Calculations on neutral antisite W on the Re sublattice (W_Re) in tetragonal ReWO6 [#123] (32-atom host supercell, chemical potentials taken from the elemental phases) with PW91 (remark: doubtful: it includes the strain energy of another functional's geometry) yield an E_f of -1.91 eV.
Calculations on a neutral Hg vacancy (V_Hg) in hexagonal HgKSb [#194] (24-atom host supercell, chemical potentials taken from the elemental phases) with MACE-MPA-0 (machine-learned potential) yield an E_f of 0.44 eV.
Calculations on a neutral S vacancy (V_S) (site 3 of 4) in rhombohedral ZnMg6S7 [#166] (42-atom host supercell, chemical potentials taken from the elemental phases) with DFT (LDA) (remark: doubtful: it includes the strain energy of another functional's geometry) yield an E_f of 4.51 eV.
Calculations on neutral antisite La on the Sc sublattice (La_Sc) in orthorhombic lanthanum scandium oxide [#62] (40-atom host supercell, chemical potentials taken from the elemental phases) with PET-OMat-S (machine-learned potential) yield an E_f of 2.17 eV.
Calculations on a neutral C vacancy (V_C) in rhombohedral Zr3C2 [#167] (30-site supercell, μ_C at the C-rich limit) with DFT-r2SCAN yield an E_f of 1.75 eV.
Calculations on a neutral S-on-Ta antisite in TaWS4 [P-3m1] (36-atom cell, from the pure elements) with DFT (LDA) (remark: doubtful: it includes the strain energy of another functional's geometry) yield an E_f of 5.25 eV.
Calculations on neutral antisite W on the Te sublattice (W_Te) (site 2 of 4) in trigonal MoW3Se4Te4 [#156] (36-atom host supercell, chemical potentials taken from the elemental phases) with rev-vdW-DF2 yield an E_f of 4.13 eV.
Calculations on a neutral O vacancy (V_O) (site 1 of 6) in orthorhombic ZrHf3O8 [#38] (24-atom host supercell, chemical potentials taken from the elemental phases) with DFT-PBE yield an E_f of 6.13 eV.
Calculations on neutral antisite Sn on the Si sublattice (Sn_Si) (site 4 of 5) in monoclinic SnSi5Ge6 [#8] (36-atom host supercell, chemical potentials taken from the elemental phases) with PET-OMat-S (machine-learned potential) yield an E_f of 0.21 eV.
Calculations on a neutral Ge interstitial in SnGeSe2 [Pmc21] (32-atom cell, from the pure elements) with PET-OMAD-S (machine-learned potential) (remark: doubtful: it includes the strain energy of another functional's geometry) yield an E_f of 1.50 eV.
Calculations on neutral antisite C on the N sublattice (C_N) in rhombohedral Nb3CN2 [#155] (24-atom host supercell, chemical potentials taken from the elemental phases) with PET-OMat-S (machine-learned potential) yield an E_f of 1.98 eV.
Calculations on a neutral Nb-on-Al antisite (site 5 of 6) in TiTa2NbAl12 [Pmmm] (32-atom cell, from the pure elements) with PET-OMat-S (machine-learned potential) yield an E_f of 0.97 eV.